DFT results

CrMnRb$_2$O$_4$ (#82)
functional: DFT-PBE
largest local moment: 3.63 μB
J$_s$: 0.25 T

Os$_2$PaYb (#225)
functional: DFT-r2SCAN
total magnetic moment per atom: 0.00 Bohr magnetons per atom

EuMnO3 (Pnma)
functional: DFT-PBE
volumetric mass density: 7.45 g cm⁻³
energy above the convex hull of competing phases: -25 meV/atom
cohesion energy: 5.44 eV atom⁻¹
DOS at E$_F$: 1.42 per eV per atom

PbLi (#166)
functional: DFT-r2SCAN
total magnetic moment per atom: 0.00 Bohr magnetons per atom

In$_2$BaP$_2$ (#194)
functional: DFT-r2SCAN
theoretical VBM–CBM gap: 0.51 eV

OsReTa$_2$ (#225)
functional: DFT-r2SCAN
theoretical VBM–CBM gap: 0.00 eV

Co$_6$Mn$_3$Ge$_2$Te (#71)
functional: DFT-r2SCAN
E$_f$: -0.17 eV atom⁻¹

AlFe$_4$CoO$_8$ (#2)
functional: r2SCAN+U
average volume per atom: 10.3 Å³/atom

Ni$_2$La$_2$NaN$_3$ (#139)
functional: DFT-r2SCAN
theoretical VBM–CBM gap: 0.00 eV

CrCdKF$_5$ (#47)
functional: r2SCAN+U
largest local moment: 2.93 μB
J$_s$: 0.00 T
energy of the lowest non-ferromagnetic order relative to the ferromagnetic state: -21 meV per magnetic atom

GdPtCu4 (F-43m)
functional: r2SCAN+rVV10
volumetric mass density: 11.79 g cm⁻³
energy above the convex hull of competing phases: 34 meV/atom
cohesion energy: 4.88 eV atom⁻¹
DOS at E$_F$: 0.47 per eV per atom

AlTl$_2$LiF$_6$ (#225)
functional: r2SCAN+rVV10
average volume per atom: 13.2 Å³/atom